When SrFe2O(PO4)2 (Pnma) is calculated with r2SCAN+U, the net magnetization is 0.00 μ_B/atom.

We ran DFT (PBEsol) on α-WB (I41/amd) and found that its net magnetization is 0.00 μ_B/atom.

We ran DFT (r2SCAN) on CaCo2Ga3 (Cmcm) and found that its net magnetization is 0.00 μ_B/atom.

We ran hybrid DFT (HSE06) on MgZnTeS (P3m1) and found that its net magnetization is 0.00 μ_B/atom.

We ran r2SCAN+rVV10 on Cs$_{2}$HgF (C2/m) and found that its net magnetization is 0.00 μ_B/atom.

We ran r2SCANh on Ag$_{2}$ZnSiSe$_{4}$ (I-4) and found that its net magnetization is 0.00 μ_B/atom.

When příbramite (CuSbSe$_{2}$) is calculated with DFT (r2SCAN), the net magnetization is 0.00 μ_B/atom.

We ran DFT (r2SCAN) on CrHf$_{15}$O$_{32}$ (P1) (remark: the magnetic order is undecided) and found that its net magnetization is 0.04 μ_B/atom.

When CuGa$_{2}$AsTe$_{2}$ (I-4m2) is calculated with hybrid DFT (HSE06), the net magnetization is 0.00 μ_B/atom.

We ran DFT (r2SCAN) on Ag$_{8}$Al$_{8}$SeS$_{15}$ (C2) and found that its net magnetization is 0.00 μ_B/atom.

When MgAl10O16 (Cm) is calculated with DFT (r2SCAN), the net magnetization is 0.00 μ_B/atom.

We ran r2SCAN+rVV10 on CsAg$_{2}$InS$_{3}$ (P2$_{1}$/c) and found that its net magnetization is 0.00 μ_B/atom.

When Sc$_{3}$SbSe$_{2}$ (P-3m1) is calculated with r2SCAN+rVV10, the net magnetization is 0.00 μ_B/atom.

When CuAu-ordered GaSb$_{0.5}$As$_{0.5}$ is calculated with hybrid DFT (HSE06), the net magnetization is 0.00 μ_B/atom.

We ran r2SCANh on monoclinic SrAl$_{2}$O$_{4}$ and found that its net magnetization is 0.00 μ_B/atom.

When Ni$_{2}$Ge (P6$_{3}$/mmc) is calculated with DFT (r2SCAN), the net magnetization is 0.00 μ_B/atom.

When BaRh$_{2}$Si$_{9}$ (C2/c) is calculated with DFT (r2SCAN), the net magnetization is 0.00 μ_B/atom.

When Cd$_{8}$Zn$_{3}$PtTe$_{12}$ (P1) is calculated with r2SCANh, the net magnetization is 0.00 μ_B/atom.

We ran r2SCANh on Ag$_{16}$BiCu$_{8}$P$_{7}$S$_{32}$ (I-4) and found that its net magnetization is 0.00 μ_B/atom.

When NbNiB$_{3}$ (Cmcm) is calculated with DFT (r2SCAN) (remark: the magnetic order is undecided), the net magnetization is 0.04 μ_B/atom.

We ran r2SCAN+rVV10 on PtPb$_{2}$ (I4/mcm) and found that its net magnetization is 0.00 μ_B/atom.

When Ba$_{3}$GeO$_{5}$ (I4/mcm) is calculated with hybrid DFT (HSE06), the net magnetization is 0.00 μ_B/atom.

When Ta$_{2}$Nb (P-3m1) is calculated with DFT (r2SCAN), the net magnetization is 0.00 μ_B/atom.

We ran r2SCAN+rVV10 on AgCuGa2O4 (P-6m2) and found that its net magnetization is 0.00 μ_B/atom.